RePdP6 (C2/m); r²SCAN; density: 5.89 g/cm³; energy above competing phases: 139 meV/atom; cohesive energy: 4.29 eV/atom; states at Fermi level: 0.49 per eV per atom
CuSiPS (Pmn2₁); HSE; theoretical band gap: 1.13 eV
Rh₇Yb₄Ge₆ (Im-3m); r²SCAN (remark: the magnetic order is undecided); magnetic moment: 0.09 μB per atom
CALYO (CaYAlO₄) (I4mm); r²SCAN; density: 4.67 g/cm³; energy above competing phases: 16 meV/atom; cohesive energy: 6.53 eV/atom
HfCs₄SiP₄ (C2); r2SCAN+rVV10; theoretical least direct gap: 1.48 eV
YP₂O₆F (Cmcm); r²SCAN; electronic permittivity: 2.60; lowest optical vibration at Γ: -21 cm⁻¹; highest vibration at Γ, with the longitudinal shift: 1322 cm⁻¹
Ge₂S₅H₂ (P-1); r2SCAN+rVV10; theoretical least direct gap: 3.14 eV
L12 scandium trialuminide; r²SCAN; volume: 17.0 Å³ per atom
RaHBr (P4/nmm); HSE; theoretical band gap: 4.44 eV
Be₅Lu (P6/mmm); r²SCAN; phonon-limited resistivity at 300 K along the best direction in r2SCAN: 9.06 μΩ cm; ratio of the highest to the lowest resistivity by direction in r2SCAN: 1.34; phonon-limited resistivity at 77 K by Ziman's formula in r2SCAN: 1.00 μΩ cm; rise of the phonon-limited resistivity with temperature at 300 K in r2SCAN: 0.48 % per K; Drude lifetime of the electrons at 300 K: 14.6 fs; plasma energy in r2SCAN: 5.53 eV
BeNaH₃ (Pnma); HSE; electronic permittivity: 2.76; lowest optical vibration at Γ: -88 cm⁻¹; highest vibration at Γ, with the longitudinal shift: 1935 cm⁻¹
LuLa₇ (Fm-3m); DFT-LDA; volume: 31.4 Å³ per atom